Simulation summary

formula  space group  theory  highest polar longitudinal optical phonon frequency [cm-1]
CaMg2F6  C2/m  r2SCAN  623
ZnMnAl4Se8  C2  r2SCAN and HSE06  399